Simulation summary

## tetragonal OPaS2Tl [P4/mmm]
DFT (r2SCAN) results
mean Bader charge on thallium atoms: 0.65 e
mean Bader charge on protactinium atoms: 2.65 e
mean Bader charge on oxygen atoms: -1.16 e
mean Bader charge on sulfur atoms: -1.07 e

## orthorhombic B14Rh20Y7 [Fmmm]
DFT (r2SCAN) results
mean Bader charge on yttrium atoms: 1.75 e
mean Bader charge on rhodium atoms: -0.54 e
mean Bader charge on boron atoms: -0.11 e

## tetragonal Au5BiSi2Sr [P4/mmm]
DFT (r2SCAN) results
mean Bader charge on strontium atoms: 1.53 e
mean Bader charge on gold atoms: -0.88 e
mean Bader charge on silicon atoms: 1.08 e
mean Bader charge on bismuth atoms: 0.70 e

## Tl4USe4 [C2/m]
r2SCAN+rVV10 results
mean Bader charge on thallium atoms: 0.49 e
mean Bader charge on uranium atoms: 1.96 e
mean Bader charge on selenium atoms: -0.98 e

## cubic AlTa6V [Pm-3]
DFT (r2SCAN) results
mean Bader charge on tantalum atoms: -0.05 e
mean Bader charge on vanadium atoms: 0.36 e
mean Bader charge on aluminum atoms: -0.08 e

## orthorhombic Au7BaCu5 [Imm2]
DFT (r2SCAN) results
mean Bader charge on barium atoms: 1.32 e
mean Bader charge on copper atoms: 0.23 e
mean Bader charge on gold atoms: -0.35 e

## orthorhombic GaLa2Pd6Si [Pmmn]
DFT (r2SCAN) results
mean Bader charge on lanthanum atoms: 1.67 e
mean Bader charge on palladium atoms: -0.70 e
mean Bader charge on gallium atoms: 0.25 e
mean Bader charge on silicon atoms: 0.57 e

## orthorhombic Co5Pt [Amm2]
DFT (r2SCAN) results
mean Bader charge on cobalt atoms: 0.15 e
mean Bader charge on platinum atoms: -0.74 e

## Ni6ZnGe [P-6m2]
DFT (r2SCAN) results
mean Bader charge on nickel atoms: -0.08 e
mean Bader charge on zinc atoms: 0.31 e
mean Bader charge on germanium atoms: 0.16 e

## cubic Ca11Ga7 [Fm-3m]
DFT (r2SCAN) results
mean Bader charge on calcium atoms: 1.25 e
mean Bader charge on gallium atoms: -1.96 e

## tetragonal Nb2NiRh [I4/mmm]
DFT (r2SCAN) results
mean Bader charge on niobium atoms: 0.90 e
mean Bader charge on nickel atoms: -0.65 e
mean Bader charge on rhodium atoms: -1.16 e

## CaRuO3 [P6322]
DFT (r2SCAN) results
mean Bader charge on calcium atoms: 1.63 e
mean Bader charge on ruthenium atoms: 1.70 e
mean Bader charge on oxygen atoms: -1.11 e

## monoclinic ordered SrI1.5Br0.5 [C2/m]
r2SCAN+rVV10 results
mean Bader charge on strontium atoms: 1.57 e
mean Bader charge on iodine atoms: -0.77 e
mean Bader charge on bromine atoms: -0.83 e

## tetragonal NpO5Rb4 [I4]
r2SCAN+U results
mean Bader charge on rubidium atoms: 0.83 e
mean Bader charge on neptunium atoms: 2.70 e
mean Bader charge on oxygen atoms: -1.21 e

## monoclinic CoFeLi2O4 [C2/c]
r2SCAN+U results
mean Bader charge on lithium atoms: 0.90 e
mean Bader charge on cobalt atoms: 1.69 e
mean Bader charge on iron atoms: 1.87 e
mean Bader charge on oxygen atoms: -1.34 e

## cubic ordered Hg0.25Cd0.75F2 [Pm-3m]
DFT (r2SCAN) results
mean Bader charge on mercury atoms: 1.37 e
mean Bader charge on cadmium atoms: 1.54 e
mean Bader charge on fluorine atoms: -0.75 e